Computed values

Within r²SCAN+rVV10//rev-vdW-DF2, WOF$_4$ on the Si-terminated tetragonal WSi$_2$(112) surface at an initial F coverage of 14.5 atoms/nm² (supercell area of 1.24 nm²) (remark: the same calculation in rev-vdW-DF2 missed its lab check on clean surfaces; the surface itself rearranges; the layer has a lower arrangement that the search missed; may include a further rebuilding of the surface) is found to have an adsorption energy, with more negative values meaning stronger binding of -0.74 eV.
Within DFT (r2SCAN), the bound He–vacancy pair, with the vacancy on the W site, in tungsten carbide (P$\bar{6}$m2) (He with 6 C and 8 W neighbors) (remark: rough, from a coarse k-mesh) is found to have a defect relaxation volume of -0.6 Å3.
the loss of one O atom from adsorbed CHC(O)CC(O)O to the Ir(100) surface, leaving CHC(O)CCO* and O* was studied in optB88-vdW//rev-vdW-DF2 (remark: the same calculation in rev-vdW-DF2 missed its lab check), where its E$_a$ from the adsorbed reactant equals 0.59 eV.
Within r²SCAN+rVV10, a surface Mo atom (bonded to H and 10 Mo; level with the adsorbate-free surface's top heavy atom; one of 2 alike) beside reacted SiH2(NHtBu)2 (split into C8H21N2Si (on Mo) and H (on Mo)) on bare Mo(110) surface (at a coverage of 0.65/nm²) (remark: other products may be lower) is found to have a bonded Mo–H distance of 1.94 Å, a minimum bond distance r$_{min}$(Mo–Mo) of 2.66 Å and a longest Mo–Mo bond of 3.16 Å.
Within rev-vdW-DF2, the SiH$_3$CH$_3$* → SiH$_2$CH$_3$* + H* step on Si-terminated CoSi$_2$(111) at a PF$_3$ precoverage of 1.8 nm⁻² (supercell area of 1.12 nm²) is found to have a Si-H bond length in the transition state (breaking bond) of 1.73 Å, a rigid-slab imaginary frequency at the first-order saddle point, given as a positive number of 513 cm^-1, a total net Bader charge of the adsorbed species in the TS geometry of -0.10 e and a zero-point energy correction to the forward activation energy of -0.06 eV.
The complex formed by Mg incorporated on the Hf sublattice and W incorporated on the Hf sublattice in HZO (Pc) (polar orthorhombic phase, Hf and Zr in alternate (001) planes, charge -2, spin 1, about C1 symmetry, nucleus: W with 7 O at 2.02 to 2.29 Å, part of the defect and with the most spin) was studied in r²SCAN on HSE06 geometries, where its integrated spin magnetization in the atom's Voronoi volume equals 1.470 electrons.
an isolated Rh adatom at the A-type step (square microfacet) of Zn(0001) was studied in r²SCAN+rVV10 (remark: the adatom is metastable, as it's lower once it enters or rearranges the surface; the adatom is partly embedded, or the surface buckles under it), where its distance to the nearest Zn atom at the step's foot equals 2.31 Å, its Bader partial charge at the base of the step equals -0.63 e and its magnitude of the Hirshfeld spin moment at the step's foot equals 0.00 Bohr magnetons.
diffusion of the interstitial B along the (011) twin boundary in C54 TiSi2 (with a the shortest axis and c the longest) was studied in DFT (PBEsol) (remark: not checked against measurements), where its defect formation energy at the boundary minus that of the same defect in bulk TiSi$_2$ equals -0.11 eV.
Within RPBE//rev-vdW-DF2, cyclo[CCH(O)CHCHCH]* + * → cyclo[CCHCHCHCH]* + O* over Cu(111) is found to have an E$_a$ from the adsorbed reactant of 0.79 eV.
Within hybrid DFT (HSE06), N-decorated O vacancy near the interface of amorphous ZrO$_2$ on amorphous Al$_2$O$_3$ (0.1 Å into the a-Al$_2$O$_3$ from interface 1) (remark: one site in one model; the passivant doesn't stay bonded at the defect; includes a wider rearrangement of the stack; an unsure charge correction; its depth differs with its charge; this method missed its lab check) is found to have an ε(+5/+2) − E$_{VBM}$, a-ZrO$_2$ of 1.07 eV.
Ru-site Mo at the [1$\bar{1}$0] symmetric tilt Σ3 (111) grain boundary in CsCl-type RuAl (areal solute density 1/0.62 nm⁻²) was studied in RPBE (remark: not checked against measurements; may depend strongly on the coverage; the fracture surfaces are metastable), where its Rice-Wang change in cleavage work per impurity atom (negative when embrittling), impurity at its minimum-energy site on either cleaved surface equals -1.34 eV.
Within optB88-vdW on rev-vdW-DF2 geometries, an ordered monolayer of the phosphonic acid C7H9O3P (R-PO(OH)2 → RPO3H* + ½ H2, R = benzyl) on bare Ru(0001) (3.17 molecules per nm², 1 per cell) (remark: not checked against measurements) is found to have a reaction energy per molecule relative to the uncoated surface and gas-phase molecules (negative = favorable) of -2.66 eV.
Within B3LYP-D4/C-PCM, Si-H bond breaking by aqueous OH⁻ etchant on silicon (Si(SiH$_3$)$_3$-H cluster model) (2 additional explicit H₂O, etchant at 1 mol L⁻¹, associative reaction path) (remark: this method missed its lab check) is found to have a ΔG(lower → upper point) at T = 25 °C using the barrier-determining pair from ωB97M-V of 82.8 kJ/mol.
Within harmonic transition-state theory on r²SCAN+rVV10//rev-vdW-DF2, SiH$_2$Cl$_2$* dissociation into SiHCl$_2$* and H* on Si-terminated TaSi$_2$(10$\bar{1}$2) with 15.7 preadsorbed F atoms per nm² (supercell area of 1.53 nm²) (remark: the same calculation in rev-vdW-DF2 missed its lab check on clean surfaces' barriers; the layer has a lower arrangement that the search missed; the surface itself rearranges; counts from the reactant's rearranged layer; the search may have missed a lower arrangement of the layer; may include a further rebuilding of the surface) is found to have a log10(reaction probability per collision from the gas) at 300 °C, site blocking by the layer ignored of -16.4.
The 10 non-hydroxyl O atoms (those within 4 Å of the defect) at interstitial H (charge +1; as a hydroxyl; nearest metals In at 2.6 Å, In at 2.7 Å, In at 2.7 Å, In at 3.0 Å and In at 3.1 Å) in a-In–Ga–Zn–O with cation ratio In:Ga:Zn = 4:1:1 was studied in DFT (r2SCAN) (remark: not checked against measurements; a learned potential made the glass; without the cell's charged background, about 0.2 eV higher per unit of positive charge), where its mean initial-state chemical shift in O 1s binding energy with respect to the same sites in the defect-free host equals 0.16 eV.
He trapped at a vacancy of Si in ZrSi2 (Cmcm) (the lowest of the inequivalent Si sites) was studied in DFT (r2SCAN) (remark: not checked against measurements), where its base-10 logarithm of the number of vacancies per host atom needed to bind half of the helium atoms at 100 °C equals -25.9, its base-10 logarithm of the number of vacancies per host atom needed to bind half of the helium atoms at 400 °C equals -14.9 and its base-10 logarithm of the number of vacancies per host atom needed to bind half of the helium atoms at 800 °C equals -9.8.
Within DD-PBE0 on HSE06 geometries, the complex formed by Ti incorporated on the Hf sublattice and a N interstitial defect in baddeleyite-type hafnium oxide (charge 0, spin 1/2, about C1 symmetry, nucleus: Hf with 7 O at 2.05 to 2.54 Å and 1 N at 2.45 Å, 2.45 Å from the atom with the most spin) (remark: this charge is never the stable one) is found to have an integrated spin magnetization in the atom's Voronoi volume of 0.017 electrons.
An O atom (bonded to 3 In and 1 Ga; 3.24 Å from the defect) at an O vacancy (charge 0; the missing O was bonded to 2 In and 2 Ga; nearest metals Ga at 1.7 Å, In at 2.3 Å, Ga at 2.4 Å, In at 2.5 Å and Ga at 3.5 Å) in a-InGaO (In:Ga = 3:1) was studied in LAK on r²SCAN geometries (remark: such values missed their lab check; a learned potential made the glass; the structure isn't a minimum in HSE06; it may ionize in a larger cell), where its ¹⁷O quadrupole coupling constant (C_Q) equals -3.11 MHz.
An O atom (bonded to 4 In; 2.88 Å from the defect) at interstitial H (charge +1; as a hydroxyl; nearest metals Zn at 2.4 Å, In at 2.6 Å, In at 2.7 Å, In at 2.7 Å and Zn at 3.0 Å) in amorphous In-Zn oxide (In:Zn = 2:1) was studied in HSE06 on r²SCAN geometries (remark: such values missed their lab check; a learned potential made the glass; includes a lasting rearrangement of the glass), where its ¹⁷O quadrupole coupling constant (C_Q) equals 2.59 MHz.
An ordered alloy with C substituting for 1 of 8 N atoms in titanium nitride (Fm$\bar{3}$m) (neutral Ti8N7C cell of symmetry Fm-3m, in tension along [100], other stresses relaxed) was studied in DFT (PBEsol), where its true tensile stress σ at ε = 1% equals 5.59 GPa, its true tensile stress σ at ε = 2.5% equals 12.8 GPa, its true tensile stress σ at ε = 5% equals 21.7 GPa, its true tensile stress σ at ε = 7.5% equals 28.0 GPa, its true tensile stress σ at ε = 10% equals 31.6 GPa and its true tensile stress σ at ε = 12.5% equals 33.0 GPa.
Gd-doped polar orthorhombic Hf$_{0.5}$Zr$_{0.5}$O$_2$ (Pca2₁) with Gd on 12.5% of cation sites and charge-compensating vacancies on 3.12% of O sites (epitaxially strained to the (001) plane of the polar phase at 0% biaxial strain, in its own lowest-energy orientation, single Hf$_{14}$Zr$_{14}$Gd$_4$O$_{62}$ SQS) was studied in r²SCAN+rVV10, where its mean q$_B$(Gd) equals 2.21 e, its mean q$_B$(Hf) equals 2.72 e, its mean q$_B$(Zr) equals 2.68 e and its mean q$_B$(O) equals -1.36 e.
The complex formed by N incorporated on the O sublattice and Si incorporated on the Y sublattice in cubic yttrium oxide (Ia$\bar{3}$) (charge -2, C1 symmetry, local vibrational mode: the 2nd highest of 3, mainly a stretch of O-Si) was studied in PBEsol at r²SCAN's lattice (remark: its lab check passed, but had no case like this), where its ν$_{harm}$ equals 673 cm^-1.
The reaction O-Cr(acac)2* + H2O → O-Cr(OH)(acac)* + Hacac (co-reactant's ligand exchange; following O-H* + Cr(acac)3 → O-Cr(acac)2* + Hacac; the grafted Cr is bonded to one O and one OH of the surface) on hydroxylated α-cristobalite SiO$_2$(101) with 4.9 single silanols per nm² (1.63 nm² supercell) was studied in transition-state theory on ωB97M-V//r²SCAN+rVV10 (remark: r2SCAN+rVV10 missed its lab check on barriers; a lower path may exist; the products lie above the transition state; the saddle may be that of another motion), where its log10(k/s⁻¹) from the adsorbed state at 300 °C equals 3.0 and its log10(k/s⁻¹) from the adsorbed state at 400 °C equals 4.4.
the product complex of the gas-phase protolysis MoCp2Cl2 + HI → MoCp2ClI + HCl (2S+1 = 1) was studied in ωB97X-D3(BJ), where its H-Cl internuclear distance for the bond formed in going from reactants to products equals 1.31 Å and its Mayer bond order of the H–Cl bond formed in the reaction equals 0.87.
Within PBEsol ΔSCF on r²SCAN+rVV10 geometries, a C atom (in CH3AlCl; bonded to 3 H and Al) of reacted AlMe2Cl (split into CH3AlCl (on Ge and Si) and CH3 (on Si)) on buckled-dimer Si$_{0.5}$Ge$_{0.5}$(100)p(2×2) surface without adsorbates (at a coverage of 0.82/nm²) (remark: not checked against measurements; one random arrangement of the alloy; other products may be lower) is found to have a shift in C 1s binding energy from that of C bonded to 3 H and Al in gas-phase dimethylaluminum chloride (DMAC) of -1.15 eV.
The complex formed by Ga incorporated on the Al sublattice and Ge incorporated on the Al sublattice in α-alumina (R$\bar{3}$c) (defect charge of -1) was studied in DFT (r2SCAN), where its average net Bader charge of 3 oxygen atoms at a distance of 1.6 Å from the defect centre equals -1.54 e, its average net Bader charge of 6 oxygen atoms at a distance of 2.9 Å from the defect centre equals -1.60 e, its average net Bader charge of 2 aluminum atoms at a distance of 2.9 Å from the defect centre equals 2.52 e, its average net Bader charge of 3 aluminum atoms at a distance of 3.0 Å from the defect centre equals 2.52 e and its average net Bader charge of 2 oxygen atoms at a distance of 4.6 Å from the defect centre equals -1.68 e.
Er incorporated on the Pb sublattice in PZT 50/50 (R3m) (at the 3a Wyckoff position, CN = 9 (O), d$_{avg}$ = 2.77 Å, growth conditions most favourable for incorporation, Δμ(Er) = -6 eV, Δμ(Pb) = 0 eV, zero = pure element) was studied in r²SCAN with HSE06 band edges (remark: the guest's 4f shell is frozen; not checked against measurements), where its formation energy at the VBM for charge state +1 equals -1.25 eV and its ΔH$_f$ (E$_F$ = E$_{VBM}$ + E$_g$/2) equals 0.69 eV.
a free-standing (010) slab of polar orthorhombic (Pca21) Hf$_{0.5}$Zr$_{0.5}$O$_2$ with 6 cation layers (polar axis c, Hf and Zr in alternate planes, 2×1 cell, bare, doped with 1 Ti for Hf per 53 Å² cell, dopants in the second cation layer) was studied in LDA on r²SCAN+rVV10 geometries (remark: not checked against measurements), where its solution energy with chemical potentials set by rutile TiO$_2$ and m-HfO$_2$ equals -0.268 eV per Ti and its change in E$_{vac}$(dopant side) − E$_{vac}$(far side) due to doping equals -0.17 eV.
Within r²SCAN with HSE06 band edges, As incorporated on the Al sublattice in AlGa$_3$P$_4$ (P$\bar{4}$3m) (atomically ordered alloy) (remark: a charge may not be stable) is found to have a lowest value of q among the stable charge states of -1 e.
The reaction Hf(OCH3)2* + F* + CH3OH(g) → Hf(OCH3)3* + HF(g) at a top Hf atom (originally bonded to 6 F) on amorphous HfF$_4$ (1.39 nm² supercell) was studied in RPBE//r²SCAN+rVV10 (remark: not checked against measurements; one site of one small amorphous model), where its reaction energy of the ligand's uptake equals 0.51 eV.
An O atom (neighbours Ga at 1.86 Å (which has 4 O), Zn at 1.92 Å (4 O), In at 2.09 Å (6 O); 2.47 Å from the defect) at an O vacancy holding two H (charge 0; as two H on metals; the missing O was bonded to 1 In and 2 Ga; nearest metals Ga at 2.0 Å, Ga at 2.2 Å, In at 2.7 Å, In at 3.4 Å and In at 3.6 Å) in a-In–Ga–Zn–O with cation ratio In:Ga:Zn = 3:1:1 was studied in r²SCAN ΔSCF (remark: not checked against measurements; a learned potential made the glass), where its oxygen 1s core-level binding energy minus its mean value in the film without defects equals -0.23 eV.
diffusion of the pair of substitutional Mo and a vacancy on Ni sites along the (110) twin boundary in MnP-type NiSi was studied in RPBE (remark: not checked against measurements), where its defect formation energy at the boundary minus that of the same defect in bulk NiSi equals -0.85 eV.